[rVV10] La2GaSbTe6 (space group Cm, monoclinic): hole mass (harmonic mean over directions) = 0.553 m_e
[hybrid DFT (HSE06)] BaCu2Si2N (space group I4/mmm, tetragonal): elastic constant C33 = 228.2 GPa, elastic constant C44 = 50.50 GPa, Poisson's ratio (Hill average) = 0.265, longitudinal speed of sound in a polycrystal = 5.391 km/s, transverse speed of sound in a polycrystal = 3.048 km/s, elastic Debye temperature = 394.5 K
[rev-vdW-DF2] Pb3MgGeTe5 (space group R3m) (remark: doubtful: the cell isn't fully relaxed): volume = 33 Å³ per atom
[hybrid DFT (HSE06)] Y3CoAl3Sn2 (space group P-62m, hexagonal) (remark: without LO-TO splitting): highest zone-center phonon = 335 cm⁻¹
[DFT-PBEsol] ScCdPt4 (space group F-43m, cubic): density of states within about 0.2 eV of the Fermi level = 0.395 states/eV per atom, shear modulus (Hill average) = 77.29 GPa, Young's modulus (Hill average) = 205.0 GPa, elastic constant C11 = 270.3 GPa, elastic constant C12 = 159.7 GPa, elastic constant C44 = 96.72 GPa
[DFT-PBEsol] CsAcTeSe (space group R3m), -0.5% uniaxial strain along [11-20]: energy relative to the unstrained cell = 0.118 meV/atom, uniaxial stress, positive in tension = -0.185 GPa
[MACE-MPA-0+D3(BJ) (machine-learned potential)] Mg3Al2O6 (space group R3m, rhombohedral) (remark: without LO-TO splitting): highest zone-center phonon = 665 cm⁻¹
[MACE-MPA-0 (machine-learned potential)] W3Rh5 (space group Amm2, orthorhombic): shear modulus (Hill average) = 141.1 GPa, Young's modulus (Hill average) = 368.7 GPa, highest zone-centre vibration of the computed cell = 216.8 cm⁻¹, Poisson's ratio (Hill average) = 0.306, longitudinal speed of sound in a polycrystal = 5.783 km/s, transverse speed of sound in a polycrystal = 3.055 km/s